Calculated properties

| formula | symmetry | theory | imaginary part of the film's refractive index at 633 nm | 633 nm refractive index (RI) of the film |
|---|---|---|---|---|
| MgZnTe2 | I-42d | r²SCAN with the gap of HSE06, with independent particles | 0.00 | 2.65 |
| Bi2HgO4 | C2/m | r²SCAN+rVV10 with the gap of HSE06, with independent particles | 0.00 | 2.49 |
| Bi4Au2O9 | P-421c | r²SCAN with the gap of HSE06, with independent particles | 0.00 | 2.51 |